formula & symmetry & case & theory & remark & result \\
\hline
unsupported (011) nanosheet comprising 8 cationic layers of orthorhombic Pca21-HfO$_2$ & - & polar axis along c, 3 HCl adsorbed on each surface per 37 Å² cell & r2SCAN+rVV10 & not checked against measurements; it may have no barrier to the lower form; only metastable & bulk-referenced out-of-plane strain between cation planes 1 and 2 (labeled from the face with positive bound polarization charge) -4.6 %; bulk-referenced out-of-plane strain between cation planes 2 and 3 (labeled from the face with positive bound polarization charge) 2.3 %; bulk-referenced out-of-plane strain between cation planes 3 and 4 (labeled from the face with positive bound polarization charge) 1.2 %; bulk-referenced out-of-plane strain between cation planes 4 and 5 (labeled from the face with positive bound polarization charge) -0.3 %; bulk-referenced out-of-plane strain between cation planes 5 and 6 (labeled from the face with positive bound polarization charge) 2.4 %; bulk-referenced out-of-plane strain between cation planes 6 and 7 (labeled from the face with positive bound polarization charge) 4.1 % \\
the aqueous cleavage of the Si-N bond of Si(NH2)2F-NHSiH3 (a cluster model of silicon nitride) by water (helped by acetic acid) & - & 3 further explicit waters, etchant at 1 mol/L, associative path & ωB97M-V/C-PCM//B3LYP-D4 & this method missed its lab check; in ωB97M-V/SMD it lies below a neighboring minimum, so is no barrier from that side & relative Gibbs energy of TS2 (hydrogen transfer, 25 °C, separated reactants as zero) 5.9 kJ/mol \\
B-niobium pentoxide & C2/c, monoclinic & ruthenium-for-niobium substitution, dopant-favourable growth limit, (Δμ_Ru, Δμ_Nb) = (-1.39, -7.36) eV with respect to the elements & r2SCAN with HSE06 band edges & not checked against measurements & defect formation energy at the valence band maximum (q = -3) 10.28 eV; midgap formation energy 1.03 eV \\
InGaZnO$_4$ in a low-density amorphous state at 5.53 g/cm³ & - & Zn atom (bonded to 4 O; 3.75 Å from the defect) at an O vacancy holding one H (charge -1; as H on metal; the missing O was bonded to 2 In and 1 Ga; nearest metals In at 1.9 Å, Ga at 1.9 Å, In at 2.1 Å, Zn at 3.9 Å and Zn at 3.9 Å) & HSE06 on r2SCAN geometries & such values missed their lab check; a learned potential made the glass; metals trap two of the electrons, and in HSE06 such forms are almost never as stable as charge +1 & electric quadrupole interaction constant C_Q(⁶⁷Zn) -27.5 MHz \\
gaseous SiBr2 & - & name: dibromosilylene & B2GP-PLYP-D3(BJ)//ωB97X-D3(BJ) & not checked against measurements & electron affinity (vertical) 1.14 eV; EA_adiab 1.43 eV; vertical detachment energy of the anion 1.62 eV \\
cyclo-CH$_2$CH$_2$CH$_2$CHCH$_2$CH$_2$CHCH adsorbed on Cu(111) & - & - & rev-vdW-DF2 & - & shortest C–Cu bond length between adsorbate and surface 2.08 Å; max. C-C bond length (adsorbate) 1.54 Å \\
amorphous SiO$_2$ (OH/Si = 1/6, modeled as Si$_{36}$O$_{75}$H$_6$) & - & one CH4 molecule, at one cell's bottleneck, in a ring of 10 Si and 10 O atoms, centred 0.72 Å from the nearest atom of the undisturbed glass, closest contact H to H 1.77 Å, at the transition state & r2SCAN+rVV10 & the glass is a bond-switching model & guest harm. vib. freq. (13th highest, glass fixed) 290 cm⁻¹; guest harm. vib. freq. (14th highest, glass fixed) 240 cm⁻¹ \\
clean (100)-oriented TiN surface & - & reaction Ru(EtCp)(dmpd) → Ru(dmpd)* + EtCp* (Ru(EtCp)(dmpd) = (2,4-dimethylpentadienyl)(ethylcyclopentadienyl)ruthenium) at a full inhibitor layer of trimethoxy(propyl)silane (bound by Si(nPr)(OMe)3 → SiC5H13O2* + CH3O*; 1.7 per nm²), cell footprint 1.78 nm², gas pressure set to 10 Pa & transition-state theory on optB88-vdW//r2SCAN+rVV10 & not checked against measurements; a product has no bond to the surface, and might desorb; a spectator ligand has slipped on or left its metal; from a constrained structure, not a true saddle; its electronic state is in doubt; the product can fall back, so it assumes a further step that takes 1 s; with estimated vibrations & log10 of the net rate per site in s⁻¹ at 150 °C, ignoring competing reactions -30.2; log10 of the net rate per site in s⁻¹ at 250 °C, ignoring competing reactions -24.7; log10 of the net rate per site in s⁻¹ at 350 °C, ignoring competing reactions -22.0 \\
NiSi & Pnma & free-standing 0.84 nm thick (001) film, 12 atomic layers, both faces Si-terminated and cut 0.59 Å above the next Ni layer & r2SCAN meta-GGA & - & relaxed interlayer spacing d_1,2 (layers numbered from the top) 0.429 Å; relaxed interlayer spacing d_2,3 (layers numbered from the top) 0.624 Å; relaxed interlayer spacing d_3,4 (layers numbered from the top) 0.508 Å \\
wurtzite AlN with Ca on 16.7% of the cation sites and Zr on 16.7% of the cation sites & - & (0001) film at -1% biaxial strain, one quasi-random Al32Ca8Zr8N48 cell & r2SCAN+rVV10 & not checked against measurements & unit-cell parameter a 3.273 Å; unit-cell parameter c 5.200 Å \\
CO on an otherwise clean Ru(0001) surface & - & coverage 0.99 × 10¹⁴ cm⁻², molecular state & RPA@PBEsol//r2SCAN+rVV10 & - & adsorption energy E$_{ads}$ (negative = exothermic) -1.52 eV \\
diamond cubic Si & Fd-3m & interstitial H, charge 0, spin 1/2, about D3d symmetry, nucleus: Si with 4 Si at 2.36 Å, 6.64 Å from the atom with the most spin, mean of 2 alike & DD-PBE0 on HSE06 geometries & this charge is never the stable one; probably depends on the cell's size; the isotropic part lacks core polarization & isotropic hyperfine interaction with the ²⁹Si nucleus -7.76 MHz; ²⁹Si anisotropic hyperfine parameter b (with A∥ = a + 2b) -0.04 MHz \\
N on O's site in amorphous Ga-Zn oxide (Ga:Zn = 1:1) & - & at an O site originally bonded to Ga at 1.83 Å, Zn at 1.97 Å, Zn at 2.07 Å, Zn at 2.31 Å, Fermi level at the conduction band minimum, against ½N2 and ½O2 & DD-PBE0 & a learned potential made the glass; not checked against measurements, and a related check on crystals missed; one site in one model & formation energy in charge state +1 6.79 eV; formation energy in charge state -1 3.09 eV \\
Mg/Zr co-substituted wurtzite-type AlN with cation fractions x_Mg = 25% and x_Zr = 25% and the dopants segregated into completely filled [0001] columns & - & variable-cell relaxation to zero stress, Al$_{24}$Mg$_{12}$Zr$_{12}$N$_{48}$ supercell & r2SCAN+rVV10 & - & mean Born effective charge of N, ⊥ c -2.74 e; average Born effective charge of N along the c axis -3.00 e \\
Ge–Si bond oxidation by aqueous HO$_2$⁻ in the Ge(OSiH$_3$)$_3$-SiH$_3$ cluster model of native-oxide-covered SiGe & - & multistep oxidation in 1 M etchant with 3 extra explicit solvent waters & ωB97M-V/C-PCM//B3LYP-D4 & this method missed its lab check; in ωB97M-V/SMD it lies below a neighboring minimum, so is no barrier from that side & ΔG(TS3, Ge–Si cleavage) vs. separated reactants at 25 °C -20.3 kJ/mol \\
C & Fd-3m & O on C's site next to a vacancy of C, charge 0, spin 1, about C3v symmetry & PBEsol on HSE06 geometries & - & total spin population on the C atoms 1.99 electrons; total spin population on the O atoms 0.01 electrons \\
amorphous SiO2 with 4.1 OH per nm² & - & reaction O-H* + O-Hf(NEt2)3* → (O)2Hf(NEt2)2* + HNEt2 (later ligand exchange; following O-H* + Hf(NEt2)4 → O-Hf(NEt2)3* + HNEt2; the grafted Hf is bonded to one O of the surface), 1.45 nm² cell & RPBE//r2SCAN+rVV10 & not checked against measurements; one patch of a glass that a learned potential made & reaction energy to the separated products at the best site found -0.99 eV \\
CuAu-I ordered InGaAs2 & P-4m2 & Nb on Ga's site, net spin 1 μB at charge +1 and 2 μB at charge 0 & DD-r2SCAN + one-dimensional multiphonon theory with HSE06 coupling & other routes probably dominate; such values missed their lab check badly, and real capture can be far faster & direct multiphonon electron capture cross-section at 300 K, charge state +1 5.4e-22 cm² \\
AlMo$_3$ & Pm$\bar{3}$n, cubic & fluorine interstitial defect, in equilibrium with F$_2$ at 1 bar, compound phases excluded & r2SCAN+rVV10 on rescaled r2SCAN geometries & not checked against measurements & common logarithm of the equilibrium F-to-host atom ratio in solid solution at 100 °C -18.4; common logarithm of the equilibrium F-to-host atom ratio in solid solution at 400 °C -12.0; common logarithm of the equilibrium F-to-host atom ratio in solid solution at 800 °C -8.9 \\
pristine Rh(111) & - & surface Rh atom (bonded to 9 Rh, and to Cl of the adsorbate; level with the adsorbate-free surface's top heavy atom; one of 3 alike) beside the adsorbed product of the step AlCl3 → AlCl2* + Cl*, adsorption density 1.01 nm⁻² & r2SCAN+rVV10 & the product may have lower forms & shortest Rh-Rh bond distance 2.62 Å; length of the longest rhodium–rhodium bond 2.75 Å; length of the Rh-Cl bond to the adsorbed species 2.43 Å \\
Na adsorbed on free-standing single-layer 2H-MoSe$_2$ & - & - & HSE06 hybrid DFT & such sites, shapes and spins missed their lab check & net spin polarization N_↑ − N_↓ in the +1 charge state 0.0 Bohr magnetons; d$_{min}$(Na–Se) in charge state +1 2.94 Å; height of the Na atom above the outermost atomic plane (q = +1) 2.23 Å; atomic charge of Na by Bader partitioning, total charge +1 0.91 e; net spin polarization N_↑ − N_↓ in the 0 charge state 1 Bohr magnetons; d$_{min}$(Na–Se) in charge state 0 2.88 Å \\
ZnO (wurtzite), Mg content 33.3% of cation sites & - & (0001) thin film under +1% biaxial strain, one quasirandom Zn$_{32}$Mg$_{16}$O$_{48}$ supercell, monodomain state & r2SCAN+rVV10 & - & clamped-ion piezoelectric stress constant e33 -0.45 C/m2; internal-strain term of e33 2.09 C/m2; clamped-ion elastic constant C33 278 GPa \\
bare Mo(110) surface & - & etch step CH3F(g) → CH3 (on 3 Mo) + F (on 3 Mo) (CH3F breaking its C-F bond), lateral cell area of 1.12 nm² & r2SCAN+rVV10 & - & r(F-C) at the TS, bond broken 1.81 Å; lower-bound estimate of the imaginary harmonic frequency at the transition state 540 cm⁻¹ \\
the gas-phase dissociation NbO(OH)3⁺ → NbO(OH)2⁺ + OH & - & - & ωB97M-V//ωB97X-D3(BJ) & not checked against measurements & ΔE of dissociation at 0 K 2.43 eV \\